Crystal	Space group	System	Method	Result
In1 Ir8	I4/mmm	(110) facet, 11.6 Å film	GGA-PBEsol	specific surface energy 3.32 J/m^2
Mg3Sc3Rh2	P-62m	neutral Mg vacancy, 24-atom cell	HSE	density of states within about 0.4 eV of the Fermi energy 0.513 states/eV per atom
Cd1 Hg2 Te5 Zn2	C2	-	GGA-PBEsol	volume 31.6 Å^3/atom
Ag1 Ba1 Bi1	P-6m2	(11-20) facet, 12.2 Å film	GGA-PBEsol	density of states within about 0.2 eV of the Fermi energy 0.170 states/eV per atom